Calculated properties

Si–O bond cleavage in Si(OSiH3)3-OH (a cluster model of SiO2) by H2SO4 in aqueous solution, 3 additional explicit water molecules, 1 M preassociated etchant, associative pathway | ωB97M-V/SMD//B3LYP-D4 (remark: this method missed its lab check) | gas-phase electronic part of the Gibbs energy barrier at 25 °C: -65.9 kJ/mol | continuum solvation part of the Gibbs energy barrier at 25 °C: 65.5 kJ/mol | zero-point part of the Gibbs energy barrier at 25 °C: 9.4 kJ/mol | thermal enthalpy part of the Gibbs energy barrier at 25 °C: -2.3 kJ/mol | entropic (-TΔS) part of the Gibbs energy barrier at 25 °C: 66.9 kJ/mol
otherwise H-saturated Si(001)(2×1) containing rebonded SB steps, reaction CH3* + H* → CH4(g) (recombinative desorption) at the two atoms of the upper terrace's last dimer (Ge-CH3 and Ge-H), lateral cell area of 4.73 nm² | transition-state theory on HSE06-D3(BJ)//r2SCAN+rVV10 with a CCSD(T) cluster correction (remark: r2SCAN+rVV10 missed its lab check on barriers) | log10 of the rate constant of crossing the barrier in s⁻¹ (400 °C): -5.7 | log10 of the rate constant of crossing the barrier in s⁻¹ (600 °C): -1.3 | log10 of the rate constant of crossing the barrier in s⁻¹ (800 °C): 1.5 | log10 of the rate constant of crossing the barrier in s⁻¹ (1000 °C): 3.4
HiPr-amd adsorbed on Cu(111), HiPr-amd: N,N'-diisopropylacetamidine | optB88-vdW//rev-vdW-DF2 (remark: the same calculation in rev-vdW-DF2 missed its lab check) | adsorption energy (negative if bound): -1.24 eV | formation energy (against CH4(g), NH3(g) and H2(g)): 5.39 eV
Ba-substituted perovskite SrTiO3 (1 Ba on Sr sites per 4 formula units), (110) film clamped to the lattice of SrRuO3, space group Pm | DD-PBE0 on r2SCAN+rVV10 geometries (remark: not checked against measurements; functionals give different space groups; for one orientation of the dopants) | calculated band gap: 3.40 eV
the reaction Ir(MeCp)(cod)* + O* → Ir(MeCp)* + cyclo[CH(O)CH2CH2CHCHCH2CH2CH]* on Ir(111), cod: 1,5-cyclooctadiene | rev-vdW-DF2 (remark: this method missed its lab check; the path may rise further; only an estimate, as no saddle converged) | activation barrier from the separately adsorbed reactants: 1.87 eV
a-In–Ga–Zn–O with cation ratio In:Ga:Zn = 2:1:1, O atom (bonded to 2 In and 1 Zn; 3.70 Å from the defect) at an O vacancy holding two H (charge +2; as one H on metal and a hydroxyl; the missing O was bonded to 3 In and 1 Zn; nearest metals Zn at 1.8 Å, In at 2.1 Å, In at 2.4 Å, In at 2.4 Å and Ga at 3.8 Å) | HSE06 on r2SCAN geometries (remark: such values missed their lab check; a learned potential made the glass) | quadrupole coupling C_Q of ¹⁷O: 2.95 MHz
H + Fe system (two neutral atoms in free space), lowest state found, referenced to the free atoms | scalar-relativistic CCSD(T) (remark: not checked against measurements) | interaction energy (0.05 Å apart): 5224.8 eV | interaction energy (0.07 Å apart): 3309.9 eV | interaction energy (0.1 Å apart): 1961.7 eV | interaction energy (0.125 Å apart): 1385.6 eV | interaction energy (0.15 Å apart): 1029.4 eV | interaction energy (0.2 Å apart): 619.2 eV
a-In–Ga–Zn–O with cation ratio In:Ga:Zn = 1:1:4, O atom (bonded to 1 In, 1 Ga and 1 Zn; 3.12 Å from the defect) at an O vacancy holding one H (charge +1; as H on metal; the missing O was bonded to 1 In and 3 Zn; nearest metals Zn at 1.9 Å, Zn at 1.9 Å, Zn at 1.9 Å, In at 2.4 Å and Zn at 3.4 Å) | LAK on r2SCAN geometries (remark: such values missed their lab check; a learned potential made the glass) | quadrupole coupling C_Q of ¹⁷O: 4.76 MHz
gaseous WI3, name: tungsten triiodide | B2GP-PLYP-D3(BJ)//ωB97X-D3(BJ) (remark: not checked against measurements; a ground state's spin is unsure) | adiabatic ionization energy: 7.40 eV
the gas-phase reaction [Zn(vinyl)Cl]2 → 2 Zn(vinyl)Cl | a collision-limit estimate on r2SCAN-D4//PBE0-D3(BJ) (remark: not checked against measurements) | log10 of an upper bound on the high-pressure rate constant in s⁻¹ (200 °C): 9.7 | log10 of an upper bound on the high-pressure rate constant in s⁻¹ (300 °C): 11.2 | log10 of an upper bound on the high-pressure rate constant in s⁻¹ (400 °C): 12.3
amorphous InGaZnO4 of low density (4.75 g/cm³), Zn atom (bonded to 4 O; 3.08 Å from the defect) at an O vacancy holding one H (charge -1; as H on metal; the missing O was bonded to 1 In, 1 Ga and 2 Zn; nearest metals Zn at 1.7 Å, Ga at 2.0 Å, Zn at 2.3 Å, In at 2.5 Å and Zn at 3.2 Å) | r2SCAN (remark: not checked against measurements; a learned potential made the glass; it may ionize in a larger cell; metals trap two of the electrons, and in HSE06 such forms are almost never as stable as charge +1; without the cell's charged background, about 0.2 eV higher per unit of positive charge; with the core hole its sign may differ) | initial-state Zn 1s binding-energy shift (relative to its element's mean in the defect-free film): 0.38 eV | initial-state Zn 1s binding-energy shift (relative to the same atom without the defect): -0.22 eV
SiHF3 on the silicon-terminated PtSi(011) surface, Miller index referred to axes b < a < c | RPBE//rev-vdW-DF2 (remark: the same calculation in rev-vdW-DF2 missed its lab check) | adsorption energy (negative if bound): 0.10 eV | formation energy (against HF(g), SiH4(g) and H2(g)): -3.42 eV
Pd at the (10-12)[1-210] symmetric tilt grain boundary in hcp Ru, substituting for Ru 1.9 Å from the boundary plane, one solute atom per 0.69 nm² | r2SCAN (remark: this method missed its lab check) | segregation energy from a substitutional site in bulk Ru (negative if bound): -0.08 eV
Cl impurity in a Σ7 [-111](321) symmetric tilt boundary of FCC Rh, taking the place of rhodium atoms, 1.23 solute atoms per square nanometre | PBEsol + Landauer transport (remark: the same calculation in r2SCAN missed its lab check on pure metals' clean boundaries; may not be converged) | specific resistance added to the clean boundary's: 0.017 fΩ m² | specific resistance: 0.524 fΩ m² | mean electron reflection probability: 54.6 % | Landauer conductance per area: 1.043 ×10¹⁵ S/m²
InP:Be (F-43m, [Be] = 1.2×10²¹ cm⁻³, 6.25% of the In sublattice), periodic impurity array (q = 0), undoped r2SCAN+rVV10 latt. params., w/o SOC | r2SCAN (remark: not checked against measurements) | Fermi level below the valence band edge: 0.261 eV | Fermi level below the conduction band edge: 1.363 eV
SiH3(NiPr2) on the bare cobalt (0001) surface, associative (non-dissociative) adsorption at 1.19 nm⁻² | r2SCAN+rVV10 (remark: at best metastable, as a reacted form is lower in r2SCAN+rVV10) | net Bader charge on the adsorbate: 0.00 e | work function change on adsorption: -0.68 eV | magnitude of the adsorbate's Hirshfeld spin moment: 0.02 μB